First-principles data

transition-state theory on r2SCAN+rVV10 gives the reaction MoCl5 → MoCl4* + Cl* at a full inhibitor layer of isopropanol (bound by iPrOH → C3H7O* + ½ H2; 3.9 per nm²) on clean (110) surface of molybdenum (1.54 nm² slab cell, gas phase at 10 Pa) (remark: not checked against measurements; other bonds change too; the inhibitors move aside, over an unknown barrier; with estimated vibrations) a log10 of the reverse rate constant in s⁻¹ at 400 °C of 11.6 and a log₁₀ of the forward reaction rate per surface site (s⁻¹) at 400 °C, back reaction ignored of 4.1.
transition-state theory on rev-vdW-DF2//r2SCAN+rVV10 predicts that the reaction C6H13S* + H2O → HexSH + OH* at a full inhibitor layer of hexanethiol (bound by HexSH → C6H13S* + ½ H2; 6.1 per nm²) on clean (110) surface of tungsten (1.48 nm² slab cell, gas phase at 10 Pa) (remark: r2SCAN+rVV10 missed its lab check on layers' densities and losses; a higher saddle may lie on the way; an unconfirmed saddle; the reference surface relaxed to a lower form; the saddle may be that of another motion; with estimated vibrations) has a log10 of the reverse rate constant in s⁻¹ at 250 °C of 12.2 and a base-10 logarithm of the reactive sticking coefficient, 250 °C of -16.7.
transition-state theory on r2SCAN+rVV10 predicts that the reaction O-H* + SiH3Me → O-SiH2Me* + H2 (SiH3Me = methylsilane) on a-Al$_2$O$_3$ with an OH site density of 7.2 sites/nm² (1.11 nm² slab cell, gas phase at 10 Pa) (remark: this method missed its lab check on sticking probabilities; a higher saddle may lie on the way; one patch of a glass that a learned potential made; other bonds change too; the slab has a lower form) has a log10 of the reverse rate constant in s⁻¹ at 250 °C of 0.4 and a base-10 logarithm of the reactive sticking coefficient, 250 °C of -6.8.
transition-state theory on HSE06-D3(BJ)//r2SCAN+rVV10 gives the reaction Hf(NEtMe)4 → HfC12H32N4(H)* (in which the surface's O-H bond parts, with what it took from the surface in brackets; Hf(NEtMe)4 = tetrakis(ethylmethylamido)hafnium) at a full inhibitor layer of trimethoxy(propyl)silane (bound by Si(nPr)(OMe)3 + H* → SiC5H13O2* + CH4O; 2.5 per nm²) on a-HfO$_2$ with an OH site density of 6.7 sites/nm² (1.19 nm² slab cell, gas phase at 10 Pa) (remark: not checked against measurements; an unconfirmed saddle; one patch of a glass that a learned potential made; other bonds change too; with estimated vibrations) a log10 of the reverse rate constant in s⁻¹ at 250 °C of 1.9.
transition-state theory on ωB97M-V//r2SCAN+rVV10 predicts that the reaction O-H* + Ir(acac)3 → O-Ir(acac)2* + Hacac (Ir(acac)3 = tris(acetylacetonato)iridium) at a full inhibitor layer of (dimethylamino)trimethylsilane (bound by SiMe3(NMe2) + H* → SiC3H9* + C2H7N; 0.7 per nm²) on methyl-terminated amorphous SiO$_2$ with residual OH (2.8 Si-CH$_3$ and 1.4 OH per nm²), a model of SiOCH (1.45 nm² slab cell, gas phase at 10 Pa) (remark: not checked against measurements; one patch of a glass that a learned potential made; the slab may have a lower form; with estimated vibrations) has a log10 of the reverse rate constant in s⁻¹ at 250 °C of 4.4, an Arrhenius activation energy for desorption of the gaseous product at 250 °C of 1.73 eV and a log10 of the first-order rate constant for desorption of the gaseous product in s⁻¹ at 250 °C of 1.2.
transition-state theory on rev-vdW-DF2//r2SCAN+rVV10 predicts that the reaction Si(nPr)Cl3 → SiC3H7Cl* + Cl* + Cl* (in which further bonds part too; Si(nPr)Cl3 = trichloro(propyl)silane) on bare Ru(0001) (1.01 nm² cell, gas at 10 Pa) (remark: this method missed its lab check on sticking probabilities; other bonds change too) has a log10 of the reverse rate constant in s⁻¹ at 250 °C of -17.6.
transition-state theory on rev-vdW-DF2//r2SCAN+rVV10 gives the reaction [C6H6N]* + MoOCl4 → Cl* + [C6H6N]MoOCl3 at a full inhibitor layer of aniline (bound by aniline → C6H6N* + ½ H2; 4.5 per nm²) on bare TiN(100) (1.78 nm² cell, gas at 10 Pa) (remark: not checked against measurements; an unconfirmed saddle; other bonds change too; with estimated vibrations) a log10 of the reverse rate constant in s⁻¹ at 400 °C of 8.4 and a base-10 logarithm of the reactive sticking coefficient, 400 °C of -7.0.